According to GGA-PBEsol, a (11-20) slab of Al2Ga2InAs5 (space group R3m) (4.1 Å film) has an E_vac − E_CBM of 3.72 eV.
According to r2SCAN meta-GGA, a (11-20) slab of Ga2BSbAs2 (space group P3m1) (9.7 Å film) has an E_vac − E_CBM of 4.15 eV.
According to DFT-LDA, a (101)-oriented slab of titanium dioxide (TiO2) (about 10 Å thick, with S for the outermost O) has an E_vac − E_CBM of 5.80 eV.
At the HSE06 hybrid DFT level, the (100) surface of In3AsSb2 (space group I-4m2) (4.5 Å film) shows an E_vac − E_CBM of 3.64 eV.